DFT results

bare bixbyite In2O3(111), surface In atom (bonded to 5 O, and to N of the adsorbate; 1.0 Å below the adsorbate-free surface's top heavy atom; one of 2 alike) beside intact adsorbed SiMe2(NMe2)2, coverage 0.56 per nm²
functional: r2SCAN+rVV10
shortest bond length In-O: 2.08 Å
longest bond length In-O: 2.30 Å
bond length In-N (to the adsorbate): 2.45 Å

amorphous InGaZnO4 surface with OH at an areal density of 6.9 nm⁻², surface In atom (bonded to 5 O; 3.8 Å below the adsorbate-free surface's top heavy atom) beside the adsorbed product of the step O-H* + O-AlMeCl* → (O)2AlCl* + CH4 (earlier: AlMe2Cl monomer binds at O-H and loses Me as CH4), coverage 0.86 per nm²
functional: r2SCAN+rVV10
remark: one small patch, and a learned potential made the glass; the surface is metastable, as it has a lower form; the product may have lower forms
shortest bond length In-O: 2.08 Å
longest bond length In-O: 2.28 Å